bare Si(001)-2×1, band of the bend of SiH bonded to two Si and Sn (the higher in wavenumber of 2 such; one mode per cell) at the reacting site after the step SiH4(g) → SiH3* + H* (at the two atoms of one dimer (bare Si and bare Sn)), 2.4 nm² cell by GGA-PBEsol (remark: the product may have lower forms) => ω_harm 587 cm^-1
hydrogen-terminated Si0.5Ge0.5(100) (2×1 reconstruction, one hydrogen atom at each end of every dimer), band of the rock of CH3 bonded to N (the 2nd highest in wavenumber of 3 such; 3 modes per cell) at the reacting site after the step Si-H* + Hf(NMe2)4 → Si-Hf(NMe2)3* + HNMe2, 1.2 nm² cell by GGA-PBEsol (remark: one random arrangement of the alloy; the product may have lower forms) => ω_harm (intensity-weighted mean) 1098 cm^-1
NH2/NH-terminated β-Si3N4(0001) (6.0 NH2 nm⁻², 6.0 NH nm⁻²), band of the rock of CH3 bonded to N (mixed with the antisymmetric Hf-N stretch of N bonded to two C and Hf; the 3rd highest in wavenumber of 3 such; 2 modes per cell) at the reacting site after the step N-H* + Hf(NMe2)4 → N-Hf(NMe2)3* + HNMe2, 1.5 nm² cell by rev-vdW-DF2 (remark: such values missed their lab check in r2SCAN+rVV10; the product may have lower forms) => ω_harm (intensity-weighted mean) 504 cm^-1
ordered Hf0.5Zr0.5O2 (Pc), H_i-H_i, polar orthorhombic phase, Hf and Zr in alternate (001) planes, charge 0, C1 symmetry, local vibrational mode: the 2nd highest of 4, a rattling of H2 mixed with its rotation, which is far from harmonic by r²SCAN => harmonic vibrational wavenumber 1178 cm^-1, harmonic frequency with both H atoms of the defect replaced by D 850 cm^-1
α-cristobalite SiO2(101) slab bearing 4.9 single silanols (≡Si-OH) per square nanometer of surface, band of the rock of CH3 bonded to N (mixed with the antisymmetric deformation of CH3 bonded to N; the highest in wavenumber of 3 such; 2 modes per cell) at the reacting site before the step O-Hf(C5H5)(NMe2)2* → O-HfH(C5H5)(NMe2)* + MeN=CH2 (earlier: HfCp(NMe2)3 binds at O-H and loses NMe2 as HNMe2), 1.6 nm² cell by r²SCAN+rVV10 (remark: such values missed their lab check in r2SCAN+rVV10) => ω_harm (intensity-weighted mean) 1279 cm^-1
GaN, Ge_Ga-Li_Ga, charge -1, Cs symmetry, local vibrational mode: the 4th highest of 8, mainly a stretch of N-Li, in a phonon gap by r²SCAN (remark: its lab check passed, but had no case like this) => harmonic vibrational wavenumber 502 cm^-1, vibrational frequency in the harmonic approximation with lithium-6 rather than lithium-7 in the defect centre 513 cm^-1, harmonic LVM frequency for ¹⁵N instead of ¹⁴N at one nitrogen located 2.02 Å from the defect lithium 496 cm^-1
hydroxylated m-HfO2(001) with 7.6 bridging OH/nm², band of the bend of OH bonded to two Hf (the 3rd highest in wavenumber of 3 such; 2 modes per cell) at the reacting site after the step O-H* + SiMe3(NMe2) → O-SiMe3* + HNMe2, 1.1 nm² cell by r²SCAN+rVV10 (remark: such values missed their lab check in r2SCAN+rVV10; the product may have lower forms) => ω_harm (intensity-weighted mean) 705 cm^-1, harmonic vibrational frequency upon H-to-D isotopic substitution 534 cm^-1
zircon-type HfSiO4, N_O, charge -1, Cs symmetry, local vibrational mode: the 2nd highest of 2, in a phonon gap by r²SCAN (remark: its lab check passed, but had no case like this; may lie within the host's longitudinal optical band) => harmonic vibrational wavenumber 702 cm^-1